Benchmark for LiSrAl3N4 (P-1)

Density: calculated: r²SCAN 3.72 g/cm³ | lab: 3.67 g/cm³ (Eu2+-activated phosphor)
Band gap: calculated: rev-vdW-DF2 2.92 eV; r²SCAN 3.45 eV; PBE0 4.83 eV; HLE17, on the r2SCAN structure 3.70 eV; vdW-DF2 3.12 eV; optB86b-vdW 2.94 eV; PBEsol 2.82 eV; rVV10 2.94 eV; HSE06, on the r2SCAN structure 4.09 eV; LDA 2.84 eV; vdW-DF-cx 2.90 eV; HSE06 4.09 eV; HSE06 with spin-orbit coupling, on the r2SCAN structure 4.10 eV; PBE 2.92 eV | lab: 4.7 eV (optical gap)